{"formula": "gaseous CF2Br", "case": "name: bromodifluoromethyl radical", "xc": "binary-encounter-Bethe (BEB) theory on G0W0 levels//ωB97X-D3(BJ)", "remark": "not checked against measurements", "electron energy at the ionization cross section maximum [eV]": 87}
{"formula": "gaseous BClBr", "case": "name: bromochloroboron", "xc": "binary-encounter-Bethe (BEB) theory on G0W0 levels//ωB97X-D3(BJ)", "remark": "not checked against measurements", "electron energy at the ionization cross section maximum [eV]": 64}
{"formula": "gaseous Ga(OH)2", "case": "name: dihydroxogallium", "xc": "binary-encounter-Bethe (BEB) theory on G0W0 levels//ωB97X-D3(BJ)", "remark": "not checked against measurements", "electron energy at the ionization cross section maximum [eV]": 90}
{"formula": "gaseous GaCl2Br", "case": "name: bromodichlorogallium", "xc": "binary-encounter-Bethe (BEB) theory on G0W0 levels//ωB97X-D3(BJ)", "remark": "not checked against measurements", "electron energy at the ionization cross section maximum [eV]": 69}
{"formula": "gaseous InH3(AsH3)", "case": "name: (arsine)trihydridoindium", "xc": "binary-encounter-Bethe (BEB) theory on G0W0 levels//ωB97X-D3(BJ)", "remark": "not checked against measurements", "electron energy at the ionization cross section maximum [eV]": 64}
{"formula": "gaseous CF3CH=CF2", "case": "name: 1,1,3,3,3-pentafluoropropene", "xc": "binary-encounter-Bethe (BEB) theory on G0W0 levels//ωB97X-D3(BJ)", "remark": "not checked against measurements", "electron energy at the ionization cross section maximum [eV]": 112}